Calculations on PbThMo10Re2Se6S10 in P-1 (element: Th) with r2SCAN, harmonic yield an RMS displacement of Th along one axis at 298 K (r2SCAN) of 0.141 Å.